First-principles data

formula & space group & case & method & remark & calculated band gap [eV] & experiment \\
\hline
H$_{4}$MnO$_{2}$F$_{2}$ & C2/m & - & LDA+U & - & 3.11 & - \\
PbLi$_{8}$ & I4/mmm & - & DFT-LDA & - & 0.00 & - \\
brookite TiO2 & Pbca & +2.25% shear strain between [001] and [010] & GFN1-xTB (tight binding) & - & 2.06 & unstrained TiO2 (brookite, Pbca): band gap = 3.3 eV (approximate value) \\
CuK$_{5}$As$_{2}$ & R$\bar{3}$m & - & HSE06 hybrid DFT & - & 1.30 & - \\
AlRuCrHf & F$\bar{4}$3m & uudd state & HSE06 hybrid DFT & doubtful & 0.85 & - \\
Al$_{3}$B$_{2}$Sb$_{5}$ & I$\bar{4}$m2 & - & HSE06 hybrid DFT & - & 0.74 & - \\
CdPb$_{2}$Br$_{6}$ & P$\bar{3}$1m & [11$\bar{2}$0] axis strained by -1.5%, remaining dimensions unchanged & DSH & - & 4.37 & - \\
HfNb2Pd15Si3 & Cmmm & -0.8% uniaxial strain along [010] & BEEF-vdW & - & 0.00 & - \\
AgBiTe$_{2}$ (silver bismuth telluride) & R3m & - & HSE06 hybrid DFT & - & 0.83 & AgBiTe2 (rocksalt (B1), Fm-3m): band gap = 0.3 eV \\
MgCd$_{4}$STe$_{4}$ & R3m & - & HISS & - & 1.59 & - \\
CdZnCsBO$_{3}$Cl$_{2}$ & R3 & at 1.5 GPa & DD-r2SCANH & - & 7.08 & - \\
Pb$_{2}$Si$_{3}$O$_{8}$ & C2/m & - & HSE06 hybrid DFT & - & 4.52 & - \\
Sc6C2N & C2/m & on the lattice of Y6C2N & GGA-PBEsol & - & 0.00 & - \\
Al$_{5}$Zn$_{3}$Sr$_{2}$ & P$\bar{4}$m2 & (110) biaxial strain, ε$_{∥}$ = +3%, ε$_{⊥}$ = 0 & LAK & - & 0.00 & - \\
InZr$_{2}$N & P6$_{3}$/mmc & [0001] axis strained by +1%, remaining dimensions unchanged & HISS & - & 0.00 & - \\
Pb$_{2}$MoTi$_{3}$ & Cmmm & - & r2SCAN+SOC & - & 0.00 & - \\
InCs$_{3}$Br$_{6}$ & Fm$\bar{3}$m & at the lattice parameters of Cs$_{3}$BiBr$_{6}$ & HSE06 hybrid DFT & - & 3.81 & - \\
Ga$_{2}$CoRh$_{4}$Mg & P4/mmm & shear strain of +2.4% between the [001] and [110] directions & HISS & - & 0.00 & - \\
Na$_{3}$P (sodium phosphide) & Pm$\bar{3}$m & - & HSE06 hybrid DFT & - & 0.92 & - \\
Sn$_{2}$Pd$_{2}$Sr & P4/nmm & - & HSE06 hybrid DFT & - & 0.00 & - \\
Pt$_{3}$Rb$_{2}$S$_{4}$ & Fmmm & - & HSE06@PBE & - & 2.40 & - \\
Pb3CdTe4 & R-3m & +1.2% biaxial strain in the (0001) plane & HSE06 hybrid DFT & - & 0.88 & - \\
Sr4PbSeI2 & P2/m & on the lattice of Ba4PbSeI2 & r2SCAN meta-GGA & - & 0.21 & - \\
C$_{6}$H$_{9}$N$_{3}$S$_{2}$ & P2$_{1}$ & (001) biaxial strain, ε = -1.2% & HSE06+D3(BJ) & - & 2.85 & - \\